Simulation summary

r²SCAN run on BaLaAlTiO6 [F-43m] finished: volume = 11.8 Å³/atom